Computed values

a-InGaZnO4 cooled at a rate of 270 × 10¹² K/s, Zn atom (bonded to 4 O at 1.87 to 2.01 Å), defect-free, quenched sample 3; DFT (r2SCAN) (remark: such values missed their lab check; a learned potential made the glass); ⁶⁷Zn NMR quadrupolar coupling parameter C_Q: -21.8 MHz; quadrupolar asymmetry parameter η_Q: 0.78
gas-phase reaction Al(CH2CHCH2)(N(CH3)2)2 → AlH(CH2CHCH2)(N(CH3)2) + CH3NCH2; r2SCAN+rVV10//PBE0-D3(BJ) (remark: not checked against measurements); molar enthalpy of reaction at 298 K: 169.8 kJ mol⁻¹
isolated Cu adatom on Ir(111) covered with 0.25 ML of O; transition-state theory on RPBE with r2SCAN+rVV10's prefactor (remark: not checked against measurements; the added element's arrangement is assumed); rate constant k_hop(25 °C) per path, easiest direction: 2.5e+06 s⁻¹; rate constant k_hop(100 °C) per path, easiest direction: 4e+07 s⁻¹; rate constant k_hop(250 °C) per path, easiest direction: 9.4e+08 s⁻¹; rate constant k_hop(400 °C) per path, easiest direction: 5.4e+09 s⁻¹
(CH3)3CN-covered Mo(111), 1.55 nm² cell; r2SCAN+rVV10//rev-vdW-DF2 (remark: not checked against measurements); adlayer formation energy per adsorbate at 4.5 nm⁻², from CH4(g), NH3(g) and H2(g): 2.37 eV